crystal & symmetry & functional & magnetization M [μB per atom] \\
\hline
cubic caesium hexafluoronickelate(IV) & Fm-3m & HSE06 hybrid DFT & 0.0 \\